First-principles data

* gas-phase ion-pair dissociation e⁻ + CClBr2I → CClBrI⁺ + Br⁻ + e⁻: B2GP-PLYP-D3(BJ)//ωB97X-D3(BJ) (remark: not checked against measurements) E_th (thermochemical, 0 K) 6.65 eV
* SiO2 on Si0.75Ge0.25(110) pseudomorphic to Si, model's 10 Ge atoms bonded to three Si and one Ge in the Si0.75Ge0.25 in a stack: PBEsol on HSE06 geometries (remark: atoms' shifts narrowly missed their lab check; one small model of the interface) site-averaged Ge 2p XPS binding energy shift from the mean peak position inside the Si0.75Ge0.25 (initial-state approximation) 0.00 eV, min. initial-state Ge 2p CLS (vs. Si0.75Ge0.25 interior average) -0.05 eV, maximum initial-state Ge 2p binding energy with the mean line inside the Si0.75Ge0.25 taken as zero 0.04 eV
* one Ca atom on a freestanding ML h-BN membrane with a single N-site vacancy (V_N): r2SCAN+rVV10 (remark: this method missed its lab check) binding energy at the global-minimum site with respect to the free atom, positive if bound 1.45 eV, transition-state energy for penetration relative to the free atom 2.07 eV, energy relative to bulk Ca at its deepest site 0.79 eV, ΔE_TS for passing through the sheet (ref. bulk Ca) 4.30 eV, ΔE_min (ref. adatom on pristine sheet) -1.26 eV, relative energy of the pass-through transition state (zero: adatom on pristine sheet) 2.26 eV
* TiN(001)/m-ZrO2(010)/TiN(001) stack with 5.5 excess O nm⁻² and an interstitial O, depth in electrode 2.4 Å (from interface 1), sheet density 9.2×10¹³ cm⁻²: LAK (remark: one site in one model; the defect moves or rebonds away from this site) Bader effective charge of the O atom (negative = electrons gained) -1.42 e
* yttrium and niobium co-doped tetragonal-phase HfO2 (P42/nmc), at 6.25% and 6.25% of cation sites, respectively, zero stress, one Hf28Y2Nb2O64 special quasirandom structure (SQS): DFT (LDA) (remark: the same calculation in r2SCAN+rVV10 missed its lab check) ΔE vs. Pca2_1 43.3 meV per formula unit
* melt-quenched amorphous InGaZnO4 (quench rate 3 K/ps), Zn atom (bonded to 4 O; to 5 O without the defect; 3.60 Å from the defect) at interstitial H (charge -1; as a hydroxyl; nearest metals Ga at 2.4 Å, In at 2.6 Å, Ga at 2.7 Å, Ga at 2.9 Å and Zn at 3.1 Å): DFT-r2SCAN (remark: such values missed their lab check; a learned potential made the glass; metals trap two of the electrons, and in HSE06 such forms are almost never as stable as charge +1) nuclear quadrupole coupling constant C_Q of ⁶⁷Zn 22.7 MHz, quadrupole asymmetry parameter η 0.41
* NiSi(010) (bare, space group Pnma, shortest axis b), reaction MoCl5 → MoCl4* + Cl* at a full inhibitor layer of aniline (bound by aniline → C6H6N* + H*; 2.7 per nm²), 1.13 nm² slab cell, gas phase at 10 Pa: transition-state theory on r2SCAN+rVV10 (remark: not checked against measurements; an unconfirmed saddle; the product can fall back, so it assumes a further step that takes 1 s; the slab has a lower form; with estimated vibrations) lg(r_net / s⁻¹) per site, competing pathways excluded, T = 250 °C 0.2, lg(r_net / s⁻¹) per site, competing pathways excluded, T = 400 °C 0.1, lg(r_net / s⁻¹) per site, competing pathways excluded, T = 550 °C 0.1
* beta-Si3N4, Mg at the Si position, most stable configuration of each charge state: DFT-r2SCAN (remark: the supercell may bias an open shell's anisotropy; not checked against measurements) strain derivative of the defect formation energy, dE_f/dε, for biaxial tension in the (001) plane, q = -1, E_F at the VBM -261 meV/%, strain sensitivity of the defect formation energy under [100] uniaxial tensile stress, signed minimum over orientations (q = -1, Fermi level at VBM) -115 meV/%, max. dE_f/dε over orientations (uniaxial stress ∥ [100], tensile ε > 0, q = -1, E_F = E_VBM) -26 meV/%
* Lu-substituted ZnO (P63mc, Zn-site dopant fraction 6.25%, dopant concentration 2.6×10²¹ cm⁻³), without spin-orbit coupling, periodic arrangement of neutral dopant atoms, undoped bulk r2SCAN cell dimensions: LAK on r2SCAN geometries (remark: not checked against measurements) E_F relative to the CB edge (undoped host, equal number of excess electrons, jellium countercharge) 1.746 eV
* gaseous [BCl2(OiPr)]2: PBE0-D3(BJ) μ 0.00 D, E_HOMO -8.39 eV, computed H-L gap 8.17 eV, ZPVE 563.5 kJ mol⁻¹, S°_298 539 J/(mol K), harmonic frequency of the mode with the highest IR intensity 989 1/cm
* O-atom loss on electron ionization of gaseous WOBr4 (products: WBr4⁺ + O + 2 e⁻): ωB97M-V//ωB97X-D3(BJ) (remark: not checked against measurements) E_th (thermochemical, 0 K) 13.62 eV
* the gas-phase reaction Zr(nBu)Cl3 → ZrHCl3 + C4H8, C4H8: 1-butene: ωB97M(2)//PBE0-D3(BJ) (remark: not checked against measurements) molar enthalpy of reaction, Δ_rH_m, at 298 K 138.5 kJ mol⁻¹
* O vacancy with added F near the interface of La-doped HfO2/SiO2 on Si(001), 0.2 Å into the amorphous HfO2 from interface 2, the first interface of SiO2 with HfO2: HISS (remark: one site in one model; includes a wider rearrangement of the stack; a lower structure may be missing; not checked against measurements) binding energy relative to an isolated F atom with the Fermi level at the Si valence band maximum (positive = bound) 3.80 eV, energy required to remove F as a free atom with E_F at the center of the Si bandgap 4.51 eV, BE relative to gas-phase atomic F (E_C − E_F = 0 in Si, positive = favorable binding) 5.21 eV
* hydrogen–fluorine neutral-atom pair in isolation, lowest-lying state found, central collision (b = 0), energy in the centre-of-mass frame: scalar-relativistic PBE0 (remark: not checked against measurements) classical turning point at 1 eV 0.610 Å, classical turning point at 3 eV 0.583 Å, classical turning point at 10 eV 0.519 Å, classical turning point at 30 eV 0.4237 Å, classical turning point at 100 eV 0.2945 Å, classical turning point at 300 eV 0.1784 Å
* 4H-SiC, O in an interstitial position neighboring Cl at the C position, 4H polytype, charge -1, Cs symmetry, local vibrational mode: the only one found about its light atoms: DFT-r2SCAN (remark: further local modes may be missing) fraction of the mode's kinetic energy localized on the defect's O atom 0.41, normalised kinetic energy distribution (KED) weight of the C atom contributing more to the mode out of 2 nearby 0.24, fractional contribution of a nearby carbon atom to the kinetic energy of the mode (lesser of 2 such contributions) 0.22, fractional contribution to the mode kinetic energy from a Si neighbour 1.69 Å away from the O of the defect 0.03, fractional contribution to the mode kinetic energy from a Si neighbour 1.70 Å away from the O of the defect 0.03, angle between the c axis and the displacement of the defect O atom 90 deg
* w-AlN:Y with Y at 8.33% of cation sites, (0001) thin film under +3% biaxial strain, one quasirandom Al44Y4N48 supercell: DFT (LDA) (remark: the same calculation in r2SCAN+rVV10 missed its lab check) piezoelectric coupling coefficient k_t^2 20.9 %
* Si(001)-(2×1) with no spectator adsorbates around the reaction site, reaction SiHCl* → SiH* + Cl* (decomposition of an adsorbed fragment; the group's Cl moves to a surface Si atom that is two bonds from its site) bridging the two atoms of one dimer (Si and Si), lateral cell area of 2.36 nm²: r2SCAN+rVV10 interatomic distance of the newly created Cl-Si bond in the reaction product 2.09 Å
* polar orthorhombic (Pca21) HfO2 with Ga on 12.5% of the cation sites and Ta on 12.5% of the cation sites, stress-free, one quasi-random Hf24Ga4Ta4O64 cell: r2SCAN+rVV10 mean Born dynamical charge of Ga 3.59 e, mean Born dynamical charge of Hf 5.22 e, mean Born dynamical charge of Ta 6.15 e, mean Born dynamical charge of O -2.57 e
* wurtzite Al0.75Sc0.25N with 8.33% Mg and 8.33% Si on the cation sublattice, zero stress, one Al28Sc12Si4Mg4N48 special quasirandom structure (SQS): DFT-r2SCAN (remark: not checked against measurements) cell parameter a 3.233 Å, unit-cell edge c 5.001 Å
* pristine Cu2O(111), ordered monolayer of the carboxylic acid C12H24O2 (R-COOH → RCOO* + H*, R = undecyl, H* on a surface anion), 3.23 × 10¹⁴ molecules/cm², 1 per cell: rev-vdW-DF2 (remark: this kind of calculation missed its lab check; such tilts were far too large; a non-stoichiometric surface may be more stable; protons moved, so the layer isn't quite the equation's product; includes a rearrangement of the surface) cant angle of the chains from the surface normal 52 deg
* an extra La atom in organosilicate glass (SiCOH) with one methyl group to each Si, charge +1, mean over cells: DFT-r2SCAN (remark: the glass is a bond-switching model; charge or spin leaves the guest in some cells; a saddle is unconfirmed) Bader atomic charge of La at the TS of the hop 2.12 e, saddle-point net spin moment for migration 0.1 Bohr magnetons, closest-atom distance from La in the transition-state configuration for migration 2.22 Å, host strain energy at the saddle point of the hop 9.42 eV
* HfRhSn [P-62m], structure optimized with r2SCAN: HSE06 + Boltzmann transport with a constant mean free path (remark: the same calculation in r2SCAN missed its lab check; so anisotropic that a polycrystal's value can lie far from the mean; numerically unsure, as it hardly conducts in one direction) ordinary Hall coefficient R_0 at 295 K in a weak field parallel to a (negative for electron-like carriers) 1.74 ×10⁻¹⁰ m³/C, ordinary weak-field Hall coefficient at 295 K with the field along the c axis (negative for electron-like carriers) -121 ×10⁻¹⁰ m³/C, directionally averaged low-field Hall coefficient R_0 at T = 295 K -39.1 ×10⁻¹⁰ m³/C
* Co on Te's site in free-standing monolayer 2H-MoTe2: DFT-HSE06 favored charge state with the Fermi energy at the gap centre 0.00 e, most positive stable charge state 1 e, q_min (stable charge states) -1 e
* N2H4 adsorbed on the hydroxylated (0001) surface of α-Al2O3, with 15.3 bridging OH groups per nm², molecular adsorbate, areal density 0.73 nm⁻²: r2SCAN+rVV10 shortest N-H···O hydrogen bond length, from adsorbate H to acceptor O 1.91 Å, maximum change in N–H bond length upon adsorption 0.010 Å, largest N-N bond length change upon adsorption -0.001 Å